First-principles data

DFT-r2SCAN gives the FePtPdNi(112̄0) surface (R3m) (film thickness 8.0 Å) a net spin moment of 1.20 Bohr magnetons per atom. DFT-PBEsol predicts that the LiGdO₂(100) surface (Pnma) (film thickness 11.3 Å) has a net spin moment of 1.75 Bohr magnetons per atom. r2SCAN+rVV10 predicts that the (101) surface of Mn3Si4 (I4/mmm) (8.5 Å film) has a net spin moment of 0.67 Bohr magnetons per atom. DFT-HSE06 predicts that the (100) surface of FePd6Zn5 (C2/m) (6.5 Å film) has a net spin moment of 0.33 Bohr magnetons per atom. DFT-PBEsol gives the NaNdO₂(001) surface (I4₁/amd) (film thickness 5.3 Å) a net spin moment of 0.75 Bohr magnetons per atom. TM predicts that the UAsS(001) surface (P4/nmm) (film thickness 7.9 Å) has a net spin moment of 0.83 Bohr magnetons per atom. BEEF-vdW gives a (001) film of NiAu₂ (approximately 13 Å thick) a net spin moment of 0.10 Bohr magnetons per atom. DFT-HSE06 predicts that Co3Se4 (C2/m) has a net spin moment of 0.43 Bohr magnetons per atom. DFT-r2SCAN predicts that a sheet of Hf3V2S10 (C2/m) (2 layers) has a net spin moment of 0.13 Bohr magnetons per atom. HSE03 predicts that the (001) surface of Ba2MnO4 (I4/mmm) (13.1 Å film) (remark: not the ground state) has a net spin moment of 0.43 Bohr magnetons per atom. DFT-PBEsol gives Ba6FeCoC8 (P-1) a net spin moment of 0.07 Bohr magnetons per atom. SCAN+rVV10 gives NbMoWCrN₂ (P4mm) a net spin moment of 0.26 Bohr magnetons per atom. LDA+U predicts that Na2UI6 (R-3) has a net spin moment of 0.22 Bohr magnetons per atom. DFT-PBEsol gives the Mn₃Co₄Ga(100) surface (I4/mmm) (film thickness 7.9 Å) a net spin moment of 1.48 Bohr magnetons per atom. DFT-r2SCAN predicts that the BaIrRhCu(112̄0) surface (R3m) (film thickness 4.3 Å) has a net spin moment of 0.38 Bohr magnetons per atom. DFT-PBEsol predicts that SrCeI₄ (C2/c) has a net spin moment of 0.23 Bohr magnetons per atom. DFT-HSE06 gives the Pb₂TaRuO₆(112̄0) surface (R3̄) (film thickness 8.5 Å) a net spin moment of 0.10 Bohr magnetons per atom. vdW-DF-cx gives a sheet of HfTiV2Se8 (C2/m) (2 layers) a net spin moment of 0.19 Bohr magnetons per atom. DFT-PBEsol predicts that the MnGaSn(001) surface (I4/mmm) (film thickness 18.3 Å) has a net spin moment of 0.74 Bohr magnetons per atom. v2-sregTM predicts that a (110) film of Fe₂PtAu (approximately 8 Å thick) has a net spin moment of 1.61 Bohr magnetons per atom. DFT-PBEsol gives MnPdCoNi₅ (Amm2) a net spin moment of 1.06 Bohr magnetons per atom. DFT-PBEsol predicts that CsCl-type UAs has a net spin moment of 1.32 Bohr magnetons per atom. DFT-PBEsol predicts that the VSn₂(0001) surface (P6₂22) (film thickness 9.7 Å) (remark: doubtful) has a net spin moment of 0.19 Bohr magnetons per atom. DFT-PBEsol gives the (11-20) surface of Co4PdNi (P3m1) (3.8 Å film) a net spin moment of 1.42 Bohr magnetons per atom.